DFT results

| crystal | system | method | remark | Ea relative to separately adsorbed reactants [eV] |
|---|---|---|---|---|
| the reaction SiH4* + F* → SiH3* + HF* on Ir(211) precovered with 12.8 F per nm² | 1.09 nm² cell | rev-vdW-DF2 | this method missed its lab check on clean surfaces' barriers; the layer rearranges into a higher form than its reference, and a lower one may exist; a pose with a barely broken bond is lower; an adsorbed state may be short-lived; it may split as it lands | 0.61 |